Within B2GP-PLYP-D3(BJ)//ωB97X-D3(BJ), the HfCl⁻ + Br dissociation channel of electron attachment to an isolated HfClBr molecule (remark: not checked against measurements) is found to have a thermochemical threshold E_th(0 K) of 4.24 eV.
Within ωB97X-D3(BJ), gaseous Ag(N2)⁻ (singlet, anion of: (dinitrogen)silver) is found to have a Hirshfeld charge on Ag of -0.96 e and a Hirshfeld charge on the dinitrogen ligand of -0.04 e.
Within GGA-PBEsol, the band of the O-H stretch of weakly hydrogen-bonded OH bonded to two Al (the higher in wavenumber of 2 such; 2 modes per cell) at the reacting site after the step O-H* + MoOCl4 → O-MoOCl3* + HCl on hydroxylated α-Al2O3(0001) (15.3 bridging OH/nm²) (1.4 nm² cell) (remark: not checked against measurements; the product may have lower forms) is found to have a surface-normal component of the infrared intensity per cell of 160 km/mol.
Within harmonic transition-state theory on optB88-vdW//rev-vdW-DF2, the surface reaction Al(CH3)3Cl(ads) + RuCl(CO)3(ads) → Ru(CH3)Cl(CO)3(ads) + Al(CH3)2Cl(ads) on Ru(0001) (remark: the same calculation in rev-vdW-DF2 missed its lab check on barriers; close to its periodic image, so may depend on the cell's size; the barrier may be far too high, as the path may not begin at the reactant's lowest pose; the path may not begin at the reactant's pose; only an estimate, as no saddle converged) is found to have a log10(k_rev/s⁻¹) at 300 °C, per site at unit coverages of 1.6.
Within ωB97M-V//ωB97X-D3(BJ), gaseous Nb(NH2)3 (name: triamidoniobium) is found to have an E(cation//cation) − E(cation//neutral) of -0.77 eV.
the aqueous cleavage of the Si-O bond of Si(CH3)-O at a corner of the cage Si4O6, whose other corners bear H (a cluster model of a low-k organosilicate) by water (helped by H3PO4) (3 further explicit waters, etchant at 1 mol/L, direct path with no adduct) was studied in ωB97M-V/C-PCM//B3LYP-D4 (remark: this method missed its lab check), where its G(reactant complex) − G(separated reactants) at 25 °C equals 26.3 kJ mol⁻¹, its G(TS) − G(separated reactants) at 25 °C for forming Si-O, breaking Si-O and transferring 4 H equals 78.4 kJ mol⁻¹ and its Gibbs energy ΔG of the post-reactive complex relative to the reactants at infinite separation (25 °C) equals -38.3 kJ mol⁻¹.
Within rev-vdW-DF2, the reaction NH2* + O* → NH* + OH* on Al-terminated Al3Ta(110) is found to have a nitrogen-hydrogen distance in the activated complex (bond being broken) of 1.52 angstrom, a H-O bond length in the transition state (forming bond) of 1.14 angstrom, a magnitude of the TS imaginary frequency with the slab atoms held fixed of 648 cm-1, a q_ads(TS), net Bader charge of -2.55 e and a ΔZPE‡ (forward) of -0.15 eV.
Within r2SCAN+rVV10, a w-Al0.67Sc0.33N(0001) capacitor (Pt(111) electrodes, shorted, V = 0) (8 cation planes thick, ordered alloy with zigzag chains of the rarer cation, fcc Pt strained to fit the film, abrupt single-domain model, with 2/3 N added for each outermost cation at its top interface, polarized away from the top interface, at the interface that the polarization points away from) (remark: not checked against measurements; an electrode reconstructed) is found to have an areal density of Sc(film)–Pt(electrode) contacts of 7.2 per nm², a shortest Sc(film)–Pt(electrode) distance of 3.22 angstrom and a mean contact distance between the film's scandium and the electrode's platinum atoms of 3.40 angstrom.
Within PBEsol + Landauer transport, the Ru2Al3(110)/F/Ru2Al3(110) sandwich (Os2Al3-type Ru2Al3, 8 F atoms per nm²) (listed from the bottom up, close-packed rows parallel) (remark: the same calculation in r2SCAN missed its lab check on sharp joins of pure metals; an idealized interface; a lower structure may exist) is found to have a specific resistance, ↑ spin channel only of 9.30 fΩ m² and a RA_↓ of 8.40 fΩ m².
Within LAK on r2SCAN geometries, a Ga atom (bonded to 5 O; to 4 O without the defect; 2.63 Å from the defect) at interstitial H (charge -1; as a hydroxyl; nearest metals Ga at 2.6 Å, Ga at 2.6 Å, Zn at 3.1 Å, Zn at 3.1 Å and Zn at 3.2 Å) in amorphous InGaZnO4 quenched at 3 K/ps (remark: such values missed their lab check; a learned potential made the glass; metals trap two of the electrons, and in HSE06 such forms are almost never as stable as charge +1; includes a lasting rearrangement of the glass) is found to have a ⁷¹Ga quadrupole coupling C_Q (eQV_zz/h) of 23.3 MHz.
Within HSE06 on r2SCAN geometries, Cu on an interstitial site at the Shockley partial with a 90° angle between Burgers vector and dislocation line in Si [Fd-3m, #227] (Burgers vector 1/6⟨112⟩, line along ⟨110⟩, glide plane (111), core structure: glide set, with the double-period reconstruction, one defect per 15.4 Å of line) (remark: the same calculation in r2SCAN missed its lab check) is found to have a defect–dislocation interaction energy at defect charge q = +1, with attraction counted as positive of 0.38 eV.
An O atom (bonded to 2 Ga and 1 Zn; 3.28 Å from the defect) at an O vacancy (charge 0; the missing O was bonded to 1 In and 2 Ga; nearest metals In at 1.6 Å, Ga at 1.7 Å, Ga at 2.9 Å, In at 3.1 Å and Zn at 3.4 Å) in amorphous In-Ga-Zn-O (In:Ga:Zn = 1:2:1) was studied in HSE06 on r2SCAN geometries (remark: such values missed their lab check; a learned potential made the glass; includes a lasting rearrangement of the glass; the sign means little, as η is near 1), where its ¹⁷O quadrupole coupling constant (C_Q) equals 5.51 MHz.